DFT results

A pair made of boron at the silicon position and an oxygen vacancy defect (B_Si–Vac_O) in hafnium silicate (I41/amd) (charge 0, spin 1/2, about Cs symmetry, nucleus: Hf with 7 O at 2.10 to 2.26 Å, with the most spin) was studied in r²SCAN on HSE06 geometries (remark: hardly checked against measurements for such a metal; the orbital term is left out, and may be large; the isotropic part lacks core polarization), where its isotropic hyperfine coupling constant of ¹⁷⁷Hf equals 176 MHz and its ¹⁷⁷Hf anisotropic hyperfine parameter b (A∥ = a + 2b) equals 13.2 MHz.
Cr_i in a-SiN:H ([H] = 20 at.%) (net charge +2, Fermi energy at midgap, cell average over ground-state sites) was studied in r²SCAN (remark: not checked against measurements; the glass is a bond-switching model; the guest binds to a flaw of the glass in some cells), where its E_sol vs. bulk Cr equals 2.04 eV and its solution energy relative to an isolated Cr atom equals -1.45 eV.
Within PBEsol on HSE06 geometries, a pair made of carbon at the silicon position and lithium at an interstitial site (C_Si–Li_i) in α-quartz silica (P3221) (charge 0, spin 1/2, about C1 symmetry, nucleus: Si with 4 O at 1.60 to 1.66 Å, 2.69 Å from the atom with the most spin) is found to have an atomic spin population (Voronoi partitioning) of 0.004 electrons.
the gas-phase dissociative electron attachment e⁻ + PH2(hmds) → PH2 + hmds⁻ (hmds: bis(trimethylsilyl)amido) was studied in B2GP-PLYP-D3(BJ)//ωB97X-D3(BJ) (remark: not checked against measurements), where its thermochemical onset at 0 K equals 0.79 eV.
the reaction SiH3Cl* → SiH3* + Cl* on Si-terminated MnP-type RhSi(011) (axes b < a < c) precovered with 12.6 Si per nm² (1.58 nm² cell) was studied in harmonic transition-state theory on RPBE//rev-vdW-DF2 (remark: the search may have missed a lower arrangement of the layer), where its log10 of the reaction probability per incident gas molecule at 300 °C equals -11.5.
Within rev-vdW-DF2, N-precovered Ir(111) (3.9 N per nm²) with adsorbed CCH2CH2C (periodic surface cell of 1.03 square nanometres) is found to have a Bader charge on the adsorbate (net) of -0.40 e, a work function change upon adsorption, ΔΦ of -0.80 eV and an upper end of the adsorbate's harmonic vibrational spectrum of 2989 cm-1.
O vacancy with added N near the amorphous La2O3/amorphous SiO2 interface (1.8 angstroms inside the La2O3 (amorphous) from interface 1) was studied in HSE06 (remark: one site in one model; a nearby site is lower; a lower state of another sort isn't counted; includes a wider rearrangement of the stack; not checked against measurements), where its binding energy Eb referenced to an isolated N atom, positive for a bound state, with the defect charge unchanged at +1 equals 4.72 eV.
Within HSE06, a pair made of tin at the gallium position and tungsten at the indium position (Sn_Ga–W_In) in IGZO (P2/m) (with an ordered cation distribution, In sublattice site surrounded by 6 O at 2.19 Å on average, net spin moment 1 μB when the charge is +3 and 2 μB when it is +2) (remark: the same atoms are lower as another defect; the pair isn't bound at some charges; such energies were too low in their lab check) is found to have an optical ionization energy (vertical) for electron detrapping from charge +2 of 1.62 eV and a vertical photoluminescence energy for hole capture at charge +2 of 1.40 eV.
Within r²SCAN, La_i in amorphous Zn2SiO4 (for q = +3, averaged over cells with only the lowest-energy site of each counted) (remark: this method missed its lab check; a learned potential made the glass) is found to have a shortest interatomic distance from La of 2.36 Å.
An O atom (bonded to 1 In, 1 Ga and 1 Zn; to 2 In, 1 Ga and 1 Zn without the defect; 2.59 Å from the defect) at an O vacancy (charge +2; the missing O was bonded to 4 In; nearest metals In at 2.3 Å, In at 2.5 Å, In at 2.6 Å, Zn at 3.2 Å and In at 3.4 Å) in In-Ga-Zn oxide (amorphous, 4:2:3 metal atomic ratio) was studied in r²SCAN (remark: such values missed their lab check; a learned potential made the glass; the sign means little, as η is near 1), where its C_Q(¹⁷O) equals 4.13 MHz and its EFG tensor asymmetry equals 0.94.
the hcp-Ru Σ7 (0001) twist GB with Mg at the boundary (occupying Ru lattice sites, 0.75 solutes per nm²) was studied in LAK + Landauer transport (remark: the same calculation in r2SCAN missed its lab check on pure metals' clean boundaries; may not be converged), where its segregation-induced change in GB specific resistance equals 0.054 fΩ m², its specific resistance equals 0.687 fΩ m², its average reflection probability R equals 53.8 % and its G/A (Landauer) equals 0.7825 ×10¹⁵ S/m².
Strontium at the hafnium position (Sr_Hf) in monoclinic hafnium oxide (charge -1, spin 1/2, about C1 symmetry, nucleus: Hf with 7 O at 2.04 to 2.21 Å, 3.09 Å from the atom with the most spin) was studied in HSE06 (remark: this charge is never the stable one), where its atomic spin population (Voronoi partitioning) equals -0.004 electrons and its atomic d spin population ρd (PAW sphere) equals -0.003 electrons.
the aqueous oxidation of the Si-H bond of Si(OH)3-H by H2O2 with NH3 (3 further explicit waters, etchant at 1 mol/L, its parts already together, multistep oxidation) was studied in ωB97M-V/C-PCM//B3LYP-D4 (remark: this method missed its lab check), where its reactant-complex free energy at 25 °C, referenced to the free reactants equals 15.6 kJ mol⁻¹, its activation free energy from the separated reactants to the first transition state (Si–O bond formation) at 25 °C equals 51.5 kJ mol⁻¹, its Gibbs free energy change for forming the intermediate adduct from the separated reactants at 25 °C equals 33.2 kJ mol⁻¹ and its product-complex free energy at 25 °C, referenced to the free reactants equals -416.5 kJ mol⁻¹.
Within transition-state theory with Eckart tunneling on ωB97M-V//ωB97X-D3(BJ), the gas-phase reaction Ru(C2H5)Cp(CO)2 + Si(CH3)(OSiH3)3 → Ru(C2H5)(CH3)(CO)2 + Si(OSiH3)3(cyclo[CHCHCHCHCH]) (second reactant: a molecular model of a methyl; surface modeled: a low-k organosilicate) (remark: not checked against measurements; another of the model's groups binds in the highest saddle, which may lie too low; part of the path wasn't followed, so the barrier may be higher) is found to have a base-10 logarithm of the limiting high-pressure rate constant k∞ in cm³ molecule⁻¹ s⁻¹ at 100 °C of -53.7, a base-10 logarithm of the limiting high-pressure rate constant k∞ in cm³ molecule⁻¹ s⁻¹ at 200 °C of -46.0, a base-10 logarithm of the limiting high-pressure rate constant k∞ in cm³ molecule⁻¹ s⁻¹ at 300 °C of -41.0 and a base-10 logarithm of the limiting high-pressure rate constant k∞ in cm³ molecule⁻¹ s⁻¹ at 400 °C of -37.4.
A Zn atom (bonded to 4 O; 3.75 Å from the defect) at an O vacancy (charge 0; the missing O was bonded to 4 Zn; nearest metals Zn at 1.3 Å, Zn at 1.7 Å, Zn at 1.8 Å, Zn at 2.9 Å and Zn at 3.5 Å) in amorphous Ga-Zn oxide (Ga:Zn = 1:5) was studied in r²SCAN (remark: such values missed their lab check; a learned potential made the glass; the sign means little, as η is near 1), where its ⁶⁷Zn quadrupole coupling C_Q (eQV_zz/h) equals 20.1 MHz and its EFG tensor asymmetry equals 0.93.
A pair made of gallium at the aluminum position and nitrogen at the oxygen position (Ga_Al–N_O) in corundum (alumina) (lowest-energy structure taken separately for each charge) was studied in HSE06 (remark: the spin is unsure; the supercell may bias an open shell's anisotropy; not checked against measurements), where its ε(+1/0) − E_VBM at ΔV/V = -1.5% (hydrostatic) equals 1.285 eV, its ε(+1/0) − E_VBM at ΔV/V = +1.5% (hydrostatic) equals 1.343 eV, its (+1/0) charge transition level above the VBM at -2% biaxial strain in the (001) plane equals 1.071 eV, its (+1/0) charge transition level above the VBM at +2% biaxial strain in the (001) plane equals 1.342 eV, its defect level E(+1/0) − Ev in the most stable orientation, uniaxially stressed along [100] to -1% strain equals 1.282 eV and its defect level E(+1/0) − Ev in the most stable orientation, uniaxially stressed along [100] to +1% strain equals 1.320 eV.